Computed values

Within LAK ΔSCF on r²SCAN geometries, an O atom (of a hydroxyl; neighbours In at 2.12 Å (which has 6 O), In at 2.22 Å (5 O); H at 0.974 Å; 0.97 Å from the defect) at interstitial H (charge -1; as a hydroxyl; nearest metals In at 2.4 Å, In at 2.5 Å, Zn at 2.6 Å, Zn at 2.8 Å and Ga at 3.1 Å) in reduced-density amorphous InGaZnO4 (ρ = 5.24 g cm⁻³) (remark: a learned potential made the glass; metals trap two of the electrons, and in HSE06 such forms are almost never as stable as charge +1; includes a lasting rearrangement of the glass; without the cell's charged background, about 0.2 eV higher per unit of positive charge) is found to have an oxygen 1s core-level binding energy minus its mean value in the film without defects of 0.74 eV. The complex formed by a tin atom occupying a silicon lattice site and interstitial oxygen in α-quartz SiO2 (charge -2, atom: O with 2 Si at 1.81 to 1.90 Å, 1 Sn at 2.04 Å and 1 O at 2.25 Å, part of the defect) was studied in PBEsol ΔSCF on r²SCAN geometries (remark: such values missed their lab check), where its O 1s core-level shift relative to the perfect crystal equals -3.68 eV.